Computed values

monoclinic Sc₄Zr₂Ge₃C₃ in C2/c, #15 | r2SCAN | volume 17 Å³/atom